First-principles data

Ba4GaIr2O10 (space group Cmc21) / r2SCAN meta-GGA / E(VB) − E(VB−1) in the spin channel of the valence-band maximum: 0.00 eV
tetragonal V<sub>3</sub>Co<sub>4</sub>Ga (space group P4/mmm, no. 123) / r2SCAN meta-GGA / average Bader charge of V: 0.97 e / average Bader charge of Co: -0.74 e / average Bader charge of Ga: 0.03 e
orthorhombic Cs<sub>2</sub>CdGe (space group Cmcm, no. 63) / r2SCAN meta-GGA / average Bader charge of Cs: 0.67 e / average Bader charge of Cd: -0.23 e / average Bader charge of Ge: -1.10 e
BaNiPuO6 (space group P21/c) / r2SCAN+U / distance between the nearest nickel and oxygen atoms: 1.88 Å / distance between the nearest plutonium and oxygen atoms: 1.94 Å / distance between the nearest barium and oxygen atoms: 2.64 Å
RbLi2RuCl8 (space group P-1) / r2SCAN+rVV10 / hole effective mass along b: 0.69 mₑ / hole effective mass m<sub>h</sub>* at 14° to the [101] axis: 14 mₑ
monoclinic Y<sub>4</sub>Pd<sub>2</sub>In<sub>5</sub> (space group P2/m, no. 10) / r2SCAN meta-GGA / wavelength of the reflectance dip: 410 nm / reflectivity at the bottom of the spectral dip: 46 %
trigonal RbMgAsI<sub>6</sub> (space group P312, no. 149) / r2SCAN+rVV10 / calculated E<sub>g</sub>: 2.72 eV
trigonal FeAuSn<sub>2</sub> (space group P-3m1, no. 164) / r2SCAN meta-GGA / net magnetic moment μ: 0.00 μB per atom